Simulation summary

* MgTi2C in R-3m: DFT (r2SCAN) calculated bandgap 0.00 eV
* (112̄0) Ca1 Si1 Zn1 surface in #194, film thickness 8.4 Å: r²SCAN+rVV10 calculated bandgap 0.43 eV
* H1 K1 S1 in #26: hybrid DFT (HSE06) calculated bandgap 4.11 eV
* Al6 Cu1 in #148: MS2 calculated bandgap 0.00 eV
* (100) Al1 Ga1 Se4 Sr1 surface in #125, film thickness 15.3 Å: hybrid DFT (HSE06) calculated bandgap 3.00 eV
* Ag3 Au1 Ni6 Sn2 in #156: DFT (PBEsol) calculated bandgap 0.00 eV
* La4 Ni1 Pd2 Pt1 in #25: hybrid DFT (HSE06) calculated bandgap 0.00 eV
* SrAu2SiSe4 in I222: GW (G₀W₀@PBEsol) calculated bandgap 1.77 eV
* Si2 Ti2 W1 in #127: HSE03 calculated bandgap 0.00 eV
* (100) Cs1 F5 Pb2 surface in #139, film thickness 7.1 Å: HSEsol (remark: doubtful: the cell's symmetry or starting geometry may have kept it from a lower structure) calculated bandgap 3.37 eV
* (110) Mg3 Sr4 Zn2 surface in #12, film thickness 8.5 Å: r²SCAN+rVV10 calculated bandgap 0.00 eV
* (112̄0) Ge1 Na1 P1 surface in #186, film thickness 10.9 Å: HISS calculated bandgap 1.16 eV
* Cu1 P1 V6 in #143: DFT (r2SCAN) calculated bandgap 0.00 eV
* (101) rutile VO₂ surface, film thickness 4.8 Å: HSE03 (remark: doubtful) calculated bandgap 1.16 eV [measured: bulk VO2 (phase not stated): band gap = 0.6 eV (approximate value)]
* Mg5 Se6 Sr1 in #12: WC calculated bandgap 2.23 eV
* (100) Li3 Nb1 O4 surface in #139, film thickness 10.2 Å: HISS+SOC calculated bandgap 3.74 eV
* Ni7 Ti5 in #164: hybrid DFT (HSE06) calculated bandgap 0.00 eV
* HfZr2Ti2N5 in Immm, (001) surface, 15.6 Å film: SCAN+rVV10 calculated bandgap 0.00 eV
* ordered Ru₂Si₀.₅Ge₀.₅ in #31: DFT (PBEsol) calculated bandgap 0.00 eV
* (101̄1) Br3 Ca1 K1 surface in #148, film thickness 12.5 Å: HSE12 calculated bandgap 5.59 eV
* (110) Hf2 Ru1 Zn1 surface in #123, film thickness 6.8 Å: hybrid DFT (HSE06) calculated bandgap 0.00 eV
* Nb1 Ru1 Ta1 W1 in #216: r²SCAN+SOC calculated bandgap 0.00 eV
* AuAg3In8 in Pm-3m, (111) surface, 11.4 Å film: HISS calculated bandgap 0.00 eV
* GdCd3 in P63/mmc, (10-10) surface, 11.4 Å film: hybrid DFT (HSE06) calculated bandgap 0.00 eV